Within r2SCAN meta-GGA, bulk diffusion of hydrogen in bcc molybdenum (remark: this method missed its lab check) is found to have a migration barrier of the interstitial H of 0.17 eV.

H diffusion along the Σ9 (221)[1-10] STGB in fcc Rh was studied in DFT (PBEsol) (remark: the same calculation in r2SCAN missed its lab check), where its migration activation energy E_m of the H interstitial along [1-10] equals 0.11 eV and its migration activation energy E_m of the H interstitial along [11-4] equals 0.68 eV.

H diffusion along the coincidence interface of Rh(111) with Al-terminated α-Al2O3(0001) (matched at 3:1 surface cells, rotated by 30°, Al2O3 strained by -2.2% and -2.2%) was studied in r2SCAN meta-GGA (remark: this method missed its lab check; an idealized interface; the cell's two interfaces act on each other across the thin layer), where its migration activation energy E_m of the H interstitial along [-101] equals 0.29 eV and its migration activation energy E_m of the H interstitial along [1-21] equals 0.29 eV.

Within RPBE, H diffusion along the coincidence interface of Ru(0001) with Ti-terminated TiN(111) (near-coincidence 16:13 cell, rotated through 13.9°, TiN layer under 0.3% and 0.3% in-plane strain) (remark: the same calculation in r2SCAN missed its lab check; an idealized interface) is found to have a migration activation energy E_m of the H interstitial along [2-1-10] of 0.61 eV and a migration activation energy E_m of the H interstitial along [01-10] of 0.61 eV.

H diffusion along the Σ11 (113)[1-10] symmetric tilt grain boundary in fcc Al was studied in r2SCAN meta-GGA (remark: this method missed its lab check), where its migration activation energy E_m of the H interstitial along [1-10] equals 0.20 eV and its migration activation energy E_m of the H interstitial along [33-2] equals 0.34 eV.